First-principles data

Crystal; Case; Theory; Remark; Result
amorphous Ga-Zn-O with Ga:Zn = 2:1; "Ga atom (bonded to 4 O; to 5 O without the defect; 3.35 Å from the defect) at interstitial H (charge +1; as a hydroxyl; nearest metals Ga at 2.3 Å, Ga at 2.4 Å, Ga at 2.6 Å, Ga at 3.3 Å and Ga at 3.3 Å)"; DFT (r2SCAN); "not checked against measurements; a learned potential made the glass; without the cell's charged background, about 0.2 eV higher per unit of positive charge; with the core hole its sign may differ"; "initial-state gallium 1s core-electron binding energy minus its mean value in the film without defects -0.09 eV; Ga 1s BE shift (initial state only, same atom, defective minus pristine) 0.09 eV"
amorphous In-Ga-O with In:Ga = 2:1; "Ga atom (bonded to 4 O; 3.40 Å from the defect) at interstitial H (charge -1; as H on metal; nearest metals In at 1.7 Å, In at 2.7 Å, In at 2.9 Å, In at 3.3 Å and In at 3.4 Å)"; DFT (r2SCAN); "not checked against measurements; a learned potential made the glass; usually not the lowest form at this charge; includes a lasting rearrangement of the glass; without the cell's charged background, about 0.2 eV higher per unit of positive charge; with the core hole its sign may differ"; "initial-state gallium 1s core-electron binding energy minus its mean value in the film without defects 0.25 eV; Ga 1s BE shift (initial state only, same atom, defective minus pristine) -0.12 eV"
amorphous In-Ga-O with In:Ga = 1:5; "Ga atom (bonded to 5 O; to 4 O without the defect; 2.64 Å from the defect) at interstitial H (charge -1; as a hydroxyl; nearest metals Ga at 2.4 Å, In at 2.6 Å, Ga at 2.6 Å, Ga at 2.9 Å and In at 3.2 Å)"; DFT (r2SCAN); "not checked against measurements; a learned potential made the glass; metals trap two of the electrons, and in HSE06 such forms are almost never as stable as charge +1; includes a lasting rearrangement of the glass; without the cell's charged background, about 0.2 eV higher per unit of positive charge; with the core hole its sign may differ"; "initial-state gallium 1s core-electron binding energy minus its mean value in the film without defects -0.01 eV; Ga 1s BE shift (initial state only, same atom, defective minus pristine) 0.32 eV"
a-In–Ga–Zn–O with cation ratio In:Ga:Zn = 1:4:1; "Ga atom (bonded to 5 O; 3.32 Å from the defect) at an O vacancy (charge +2; the missing O was bonded to 1 In, 2 Ga and 1 Zn; nearest metals In at 2.4 Å, Ga at 2.5 Å, Zn at 2.7 Å, Ga at 2.8 Å and Zn at 3.2 Å)"; DFT (r2SCAN); "not checked against measurements; a learned potential made the glass; includes a lasting rearrangement of the glass; without the cell's charged background, about 0.2 eV higher per unit of positive charge; with the core hole its sign may differ"; "initial-state gallium 1s core-electron binding energy minus its mean value in the film without defects -0.33 eV; Ga 1s BE shift (initial state only, same atom, defective minus pristine) -0.26 eV"
amorphous In-Ga-Zn oxide (In:Ga:Zn = 2:3:1); "Ga atom (bonded to 5 O; to 4 O without the defect; 2.47 Å from the defect) at interstitial H (charge -1; as a hydroxyl; nearest metals Ga at 2.5 Å, In at 2.7 Å, Ga at 2.9 Å, In at 2.9 Å and Ga at 3.1 Å)"; DFT (r2SCAN); "not checked against measurements; a learned potential made the glass; metals trap two of the electrons, and in HSE06 such forms are almost never as stable as charge +1; without the cell's charged background, about 0.2 eV higher per unit of positive charge; with the core hole its sign may differ"; "initial-state gallium 1s core-electron binding energy minus its mean value in the film without defects -0.12 eV; Ga 1s BE shift (initial state only, same atom, defective minus pristine) -0.02 eV"
amorphous Ga-Zn oxide (Ga:Zn = 1:2); "Ga atom (with a share of the trapped electrons; neighbours O at 1.89, 1.90 and 1.95 Å; nearest metal Zn at 2.34 Å; 1.94 Å from the defect) at an O vacancy (charge 0; the missing O was bonded to 2 Ga and 1 Zn; nearest metals Zn at 1.5 Å, Ga at 1.9 Å, Ga at 2.4 Å, Ga at 2.9 Å and Zn at 3.2 Å)"; DFT (r2SCAN); "not checked against measurements; a learned potential made the glass; includes a lasting rearrangement of the glass; with the core hole its sign may differ"; "initial-state gallium 1s core-electron binding energy minus its mean value in the film without defects -0.48 eV; Ga 1s BE shift (initial state only, same atom, defective minus pristine) -0.38 eV"
amorphous Ga-Zn oxide (Ga:Zn = 1:1); "Ga atom (bonded to 5 O; 2.98 Å from the defect) at interstitial H (charge -1; as a hydroxyl; nearest metals Zn at 2.5 Å, Zn at 2.6 Å, Zn at 3.0 Å, Ga at 3.0 Å and Zn at 3.2 Å)"; DFT (r2SCAN); "not checked against measurements; a learned potential made the glass; metals trap two of the electrons; without the cell's charged background, about 0.2 eV higher per unit of positive charge; with the core hole its sign may differ"; "initial-state gallium 1s core-electron binding energy minus its mean value in the film without defects 0.17 eV; Ga 1s BE shift (initial state only, same atom, defective minus pristine) -0.04 eV"
a-In–Ga–Zn–O with cation ratio In:Ga:Zn = 1:3:6; "Ga atom (bonded to 4 O; 2.83 Å from the defect) at an O vacancy (charge 0; the missing O was bonded to 1 Ga and 2 Zn; nearest metals Zn at 1.3 Å, Ga at 1.6 Å, Ga at 2.8 Å, Zn at 2.9 Å and Zn at 3.4 Å)"; DFT (r2SCAN); "not checked against measurements; a learned potential made the glass; with the core hole its sign may differ"; "initial-state gallium 1s core-electron binding energy minus its mean value in the film without defects -0.20 eV; Ga 1s BE shift (initial state only, same atom, defective minus pristine) 0.14 eV"
amorphous In-Ga-O with In:Ga = 1:1; "Ga atom (bonded to 4 O; 2.98 Å from the defect) at an O vacancy with one H 4.3 Å away (charge -1; as H on metal; the missing O was bonded to 1 In and 2 Ga; the metals nearest to the vacant site are Ga at 1.6 Å, Ga at 1.7 Å, In at 1.8 Å, Ga at 2.7 Å and Ga at 4.2 Å)"; DFT (r2SCAN); "not checked against measurements; a learned potential made the glass; metals trap two of the electrons, and in HSE06 such forms are almost never as stable as charge +1; without the cell's charged background, about 0.2 eV higher per unit of positive charge; with the core hole its sign may differ"; "initial-state gallium 1s core-electron binding energy minus its mean value in the film without defects 0.28 eV; Ga 1s BE shift (initial state only, same atom, defective minus pristine) 0.01 eV"
amorphous In-Ga oxide (In:Ga = 1:2); "Ga atom (bonded to 5 O; 3.80 Å from the defect) at an O vacancy (charge +2; the missing O was bonded to 3 Ga; nearest metals Ga at 1.9 Å, Ga at 2.2 Å, Ga at 2.6 Å, In at 2.8 Å and Ga at 3.1 Å)"; DFT (r2SCAN); "not checked against measurements; a learned potential made the glass; includes a lasting rearrangement of the glass; without the cell's charged background, about 0.2 eV higher per unit of positive charge; with the core hole its sign may differ"; "initial-state gallium 1s core-electron binding energy minus its mean value in the film without defects -0.16 eV; Ga 1s BE shift (initial state only, same atom, defective minus pristine) -0.13 eV"
a-In–Ga–Zn–O with cation ratio In:Ga:Zn = 1:2:1; "Ga atom (bonded to 4 O; 3.13 Å from the defect) at an O vacancy (charge 0; the missing O was bonded to 1 In and 2 Ga; nearest metals Ga at 1.5 Å, Ga at 1.6 Å, In at 2.3 Å, Zn at 2.9 Å and Zn at 2.9 Å)"; DFT (r2SCAN); "not checked against measurements; a learned potential made the glass; with the core hole its sign may differ"; "initial-state gallium 1s core-electron binding energy minus its mean value in the film without defects -0.18 eV; Ga 1s BE shift (initial state only, same atom, defective minus pristine) 0.01 eV"
a-In–Ga–Zn–O with cation ratio In:Ga:Zn = 3:2:1; "Ga atom (bonded to 4 O; 3.30 Å from the defect) at an O vacancy holding two H (charge 0; as two H on metals; the missing O was bonded to 2 In, 1 Ga and 1 Zn; nearest metals Zn at 1.7 Å, Ga at 2.0 Å, In at 2.8 Å, In at 2.8 Å and In at 3.2 Å)"; DFT (r2SCAN); "not checked against measurements; a learned potential made the glass; includes a lasting rearrangement of the glass; with the core hole its sign may differ"; "initial-state gallium 1s core-electron binding energy minus its mean value in the film without defects -0.05 eV; Ga 1s BE shift (initial state only, same atom, defective minus pristine) 0.04 eV"
amorphous Ga-Zn-O with Ga:Zn = 5:1; "Ga atom (bonded to 5 O; 3.07 Å from the defect) at an O vacancy (charge 0; the missing O was bonded to 3 Ga; nearest metals Ga at 1.5 Å, Ga at 1.6 Å, Ga at 2.8 Å, Ga at 3.1 Å and Ga at 3.7 Å)"; DFT (r2SCAN); "not checked against measurements; a learned potential made the glass; with the core hole its sign may differ"; "initial-state gallium 1s core-electron binding energy minus its mean value in the film without defects 0.42 eV; Ga 1s BE shift (initial state only, same atom, defective minus pristine) 0.20 eV"
amorphous InGaZnO4; "Ga atom (bonded to 4 O; to 5 O without the defect; 3.63 Å from the defect) at interstitial H (charge -1; as H on metal; nearest metals Zn at 1.6 Å, In at 1.9 Å, Zn at 2.5 Å, Ga at 3.5 Å and Ga at 3.5 Å)"; DFT (r2SCAN); "not checked against measurements; a learned potential made the glass; usually not the lowest form at this charge; without the cell's charged background, about 0.2 eV higher per unit of positive charge; with the core hole its sign may differ"; "initial-state gallium 1s core-electron binding energy minus its mean value in the film without defects 0.04 eV; Ga 1s BE shift (initial state only, same atom, defective minus pristine) -0.07 eV"
a-In–Ga–Zn–O with cation ratio In:Ga:Zn = 1:3:2; "Ga atom (bonded to 4 O; 2.60 Å from the defect) at an O vacancy (charge +2; the missing O was bonded to 2 Ga and 1 Zn; nearest metals Ga at 1.9 Å, Zn at 2.6 Å, Ga at 2.6 Å, Ga at 3.3 Å and Zn at 3.4 Å)"; DFT (r2SCAN); "not checked against measurements; a learned potential made the glass; without the cell's charged background, about 0.2 eV higher per unit of positive charge; with the core hole its sign may differ"; "initial-state gallium 1s core-electron binding energy minus its mean value in the film without defects 0.13 eV; Ga 1s BE shift (initial state only, same atom, defective minus pristine) 0.20 eV"
am-Ga₂O₃; "Ga atom (bonded to 4 O; 3.89 Å from the defect) at an O vacancy holding one H (charge +1; as H on metal; the missing O was bonded to 3 Ga; nearest metals Ga at 1.9 Å, Ga at 2.2 Å, Ga at 2.6 Å, Ga at 2.7 Å and Ga at 2.9 Å)"; DFT (r2SCAN); "not checked against measurements; a learned potential made the glass; without the cell's charged background, about 0.2 eV higher per unit of positive charge; with the core hole its sign may differ"; "initial-state gallium 1s core-electron binding energy minus its mean value in the film without defects 0.01 eV; Ga 1s BE shift (initial state only, same atom, defective minus pristine) 0.07 eV"
a-In–Ga–Zn–O with cation ratio In:Ga:Zn = 2:1:2; "Ga atom (bonded to 4 O; to 5 O without the defect; 2.14 Å from the defect) at an O vacancy (charge 0; the missing O was bonded to 2 In and 1 Ga; nearest metals In at 1.5 Å, In at 2.0 Å, Ga at 2.1 Å, Ga at 3.2 Å and Zn at 3.4 Å)"; DFT (r2SCAN); "not checked against measurements; a learned potential made the glass; with the core hole its sign may differ"; "initial-state gallium 1s core-electron binding energy minus its mean value in the film without defects 0.12 eV; Ga 1s BE shift (initial state only, same atom, defective minus pristine) 0.48 eV"
a-In–Ga–Zn–O with cation ratio In:Ga:Zn = 1:1:2; "Ga atom (bonded to 4 O; 3.98 Å from the defect) at interstitial H (charge +1; as a hydroxyl; nearest metals In at 2.7 Å, In at 2.8 Å, Zn at 2.9 Å, Zn at 2.9 Å and Ga at 3.1 Å)"; DFT (r2SCAN); "not checked against measurements; a learned potential made the glass; without the cell's charged background, about 0.2 eV higher per unit of positive charge; with the core hole its sign may differ"; "initial-state gallium 1s core-electron binding energy minus its mean value in the film without defects -0.12 eV; Ga 1s BE shift (initial state only, same atom, defective minus pristine) 0.06 eV"
a-In–Ga–Zn–O with cation ratio In:Ga:Zn = 5:1:3; "Ga atom (neighbours O at 1.79, 1.87, 1.87 and 1.94 Å; nearest metal Ga at 3.05 Å), undefected host, quenched structure no. 5"; DFT (r2SCAN); "not checked against measurements; a learned potential made the glass"; initial-state gallium 1s core-electron binding energy minus its mean value in the film without defects 0.15 eV
a-In–Ga–Zn–O with cation ratio In:Ga:Zn = 3:1:1; "Ga atom (bonded to 4 O; 3.63 Å from the defect) at interstitial H (charge +1; as a hydroxyl; nearest metals Zn at 2.4 Å, Zn at 2.4 Å, In at 2.7 Å, In at 2.9 Å and Ga at 3.0 Å)"; DFT (r2SCAN); "not checked against measurements; a learned potential made the glass; without the cell's charged background, about 0.2 eV higher per unit of positive charge; with the core hole its sign may differ"; "initial-state gallium 1s core-electron binding energy minus its mean value in the film without defects 0.22 eV; Ga 1s BE shift (initial state only, same atom, defective minus pristine) 0.04 eV"
a-In–Ga–Zn–O with cation ratio In:Ga:Zn = 3:1:2; "Ga atom (bonded to 4 O; 3.58 Å from the defect) at an O vacancy with one H 2.0 Å away (charge -1; as H on metal; the missing O was bonded to 3 In; the metals nearest to the vacant site are In at 1.7 Å, In at 1.7 Å, In at 2.2 Å, Ga at 3.6 Å and Ga at 3.6 Å)"; DFT (r2SCAN); "not checked against measurements; a learned potential made the glass; metals trap two of the electrons, and in HSE06 such forms are almost never as stable as charge +1; without the cell's charged background, about 0.2 eV higher per unit of positive charge; with the core hole its sign may differ"; "initial-state gallium 1s core-electron binding energy minus its mean value in the film without defects -0.05 eV; Ga 1s BE shift (initial state only, same atom, defective minus pristine) 0.00 eV"
a-In–Ga–Zn–O with cation ratio In:Ga:Zn = 1:1:4; "Ga atom (neighbours O at 1.79, 1.83, 1.84 and 1.94 Å; nearest metal In at 3.04 Å), undefected host, quenched structure no. 6"; DFT (r2SCAN); "not checked against measurements; a learned potential made the glass"; initial-state gallium 1s core-electron binding energy minus its mean value in the film without defects 0.18 eV
amorphous In-Ga-O with In:Ga = 3:1; "Ga atom (bonded to 4 O; 3.52 Å from the defect) at an O vacancy holding two H (charge +2; as one H on metal and a hydroxyl; the missing O was bonded to 2 In and 2 Ga; nearest metals Ga at 1.8 Å, In at 2.4 Å, Ga at 2.4 Å, In at 2.4 Å and Ga at 3.4 Å)"; DFT (r2SCAN); "not checked against measurements; a learned potential made the glass; without the cell's charged background, about 0.2 eV higher per unit of positive charge; with the core hole its sign may differ"; "initial-state gallium 1s core-electron binding energy minus its mean value in the film without defects 0.20 eV; Ga 1s BE shift (initial state only, same atom, defective minus pristine) 0.27 eV"
a-In–Ga–Zn–O with cation ratio In:Ga:Zn = 4:1:1; "Ga atom (bonded to 4 O; 2.71 Å from the defect) at an O vacancy with one H 4.1 Å away (charge -1; as H on metal; the missing O was bonded to 3 In and 1 Ga; the metals nearest to the vacant site are In at 1.6 Å, In at 1.7 Å, In at 2.5 Å, In at 3.3 Å and In at 3.4 Å)"; DFT (r2SCAN); "not checked against measurements; a learned potential made the glass; it may ionize in a larger cell; metals trap two of the electrons, and in HSE06 such forms are almost never as stable as charge +1; without the cell's charged background, about 0.2 eV higher per unit of positive charge; with the core hole its sign may differ"; "initial-state gallium 1s core-electron binding energy minus its mean value in the film without defects -0.66 eV; Ga 1s BE shift (initial state only, same atom, defective minus pristine) -0.65 eV"